DFT results

Formula & Space group & System & Functional & Remark & Result \\
\hline
K$_{2}$VBr$_{6}$ & - & slab model of the (111) surface, film thickness ~12 Å, plane indexed on the ordered lattice, Cs replacing the outermost K atoms & hybrid DFT (HSE06) & doubtful & electron affinity (EA) 4.84 eV \\
Sc$_{2}$CS & P6$_{3}$/mmc & (11$\bar{2}$0)-oriented surface, 6.8 Å thick layer & N12 & - & valence band maximum below the vacuum level 3.86 eV \\
thortveitite-type lutetium pyrosilicate & - & H incorporated on the O sublattice (H$_{\mathrm{O}}$) (site 3 of 3), 1 out of 28 & DFT (PBEsol) & - & ΔE$_{sub}$ 6.60 eV \\
CuO2Br & R-3m & (11-20) surface, 6.3 Å film & DFT-LDA & - & work function 6.06 eV \\
Hf$_{2}$ZnIn & P4/mmm & (110)-oriented surface, 8.5 Å thick layer & r²SCAN+SOC & - & DOS near E$_{F}$ (about ±0.2 eV) 0.949 states/eV per atom \\
TiPd3Zn2 & P4/mmm & (110) surface, 8.1 Å film & r²SCAN+D3(BJ)-ATM & - & DOS near E$_{F}$ (about ±0.2 eV) 0.548 states/eV per atom; spin polarisation near the Fermi level 10.05 %; maximum site-projected spin moment 1.033 μ_B \\
CsC$_{2}$N$_{5}$ & C2/c & (001)-oriented surface, 6.0 Å thick layer & DFT (PBEsol) & - & surface energy γ 0.05 J/m^2 \\
GaB$_{4}$AsP$_{3}$Sb & P1 & - & DFT (r2SCAN) & - & E$_{f}$ -0.18 eV atom⁻¹ \\
SrCa$_{2}$Mg$_{2}$Ga$_{2}$ & R$\bar{3}$m & - & DFT (r2SCAN) & - & E$_{f}$ -0.31 eV atom⁻¹ \\
InGa$_{2}$Sb$_{3}$ & C2 & Mg incorporated on the In sublattice (Mg$_{\mathrm{In}}$), 1 out of 6 & PET-OMat-S (machine-learned potential) & doubtful & ΔE$_{sub}$ -0.30 eV \\
Pd12NiSn3 & P4/mmm & neutral Pd vacancy (site 1 of 5), 32-atom cell, from the pure elements & DFT (r2SCAN) & - & formation energy 0.81 eV \\
HfFeCo$_{4}$ & F$\bar{4}$3m & neutral Co on the Hf site (Co$_{\mathrm{Hf}}$), supercell size: 24 atoms & DFT (r2SCAN) & - & average outward displacement of the defect's nearest neighbors -0.086 Å; maximum host-atom displacement Δr$_{max}$ 0.233 Å \\